DFT results

Formula  Functional  Remark  Result
tetragonal AlInAs$_{2}$(100) [zincblende (110)] grown on rhombohedral Ba$_{3}$As$_{2}$O$_{8}$(0001)  r²SCAN+rVV10  -  work of separation 0.239 J/m2; shortest nearest-neighbor distance across the interface 3.38 Å; interface dipole Δ 0.448 eV
I4/mcm Ta2B(101) on F-43m GaN(110)  r²SCAN+rVV10  this method failed a lab check: work of separation  work of separation 3.70 J/m2
Fm-3m Au(100) on C2/m Y2Si2O7(110)  r²SCAN+rVV10  this method failed a lab check: work of separation  work of separation 0.755 J/m2
rhombohedral SrSn$_{2}$As$_{2}$(0001) grown on rhombohedral PtCoO$_{2}$(0001)  r²SCAN+rVV10  -  work of separation 3.09 J/m2; shortest nearest-neighbor distance across the interface 2.51 Å; Φ(film) − Φ(substrate) -1.56 eV
rhombohedral LaCuO$_{3}$(01$\bar{1}$2) grown on hexagonal Nb$_{5}$N$_{6}$(10$\bar{1}$0)  r²SCAN+rVV10  -  work of separation 6.48 J/m2; shortest nearest-neighbor distance across the interface 1.85 Å; Φ(film) − Φ(substrate) 2.38 eV
cubic SrTiO$_{3}$(100) grown on trigonal CuScS$_{2}$(11$\bar{2}$0)  r²SCAN+rVV10  -  work of separation 1.15 J/m2; shortest nearest-neighbor distance across the interface 2.03 Å; interface dipole Δ -0.822 eV
I4/mmm In(001) on I4/mmm TiAl3(112), fit 2  r²SCAN+rVV10  -  work of separation 1.56 J/m2; shortest nearest-neighbor distance across the interface 2.85 Å; Φ(film) − Φ(substrate) -0.174 eV
P213 RuSi(110) on I-43d Th3Sb4(110)  r²SCAN+rVV10  -  work of separation 2.47 J/m2; shortest nearest-neighbor distance across the interface 2.57 Å; interface dipole Δ 0.934 eV
Pnnm FeAs2(101) on Fm-3m MgO(100)  r²SCAN+rVV10  -  work of separation 0.648 J/m2; shortest nearest-neighbor distance across the interface 2.76 Å; interface dipole Δ 1.32 eV
hexagonal Hf(0001) grown on trigonal NiTe$_{2}$(0001)  r²SCAN+rVV10  -  work of separation 2.52 J/m2; shortest nearest-neighbor distance across the interface 2.78 Å; Φ(film) − Φ(substrate) -0.0863 eV
rhombohedral RbSmSe$_{2}$(10$\bar{1}$4) grown on tetragonal BaTiO$_{3}$(100)  r²SCAN+rVV10  -  work of separation 0.792 J/m2; shortest nearest-neighbor distance across the interface 2.28 Å; interface dipole Δ -0.258 eV
rhombohedral GeSb$_{2}$Te$_{4}$(0001) grown on tetragonal CaCrO$_{4}$(100)  r²SCAN+rVV10  -  work of separation 0.309 J/m2; shortest nearest-neighbor distance across the interface 3.07 Å; interface dipole Δ -0.671 eV
cubic RuSi(110) grown on monoclinic Nb$_{2}$O$_{5}$(001)  r²SCAN+rVV10  -  work of separation 1.08 J/m2; shortest nearest-neighbor distance across the interface 1.70 Å; interface dipole Δ 0.0830 eV
tetragonal Zr$_{3}$GeO$_{8}$(001) grown on rhombohedral GeSb$_{2}$Te$_{4}$(0001)  r²SCAN+rVV10  -  work of separation 0.339 J/m2; shortest nearest-neighbor distance across the interface 3.22 Å
bilayer CdI2  r²SCAN+rVV10  -  work of separation 0.193 J/m2; tangential stiffness 8.25 GPa/nm; interlayer gap d$_{gap}$ (nucleus to nucleus) 3.47 Å
cubic TmTl(110) grown on cubic HoMg(110)  r²SCAN+rVV10  -  work of separation 2.32 J/m2; shortest nearest-neighbor distance across the interface 3.16 Å; Φ(film) − Φ(substrate) 0.0643 eV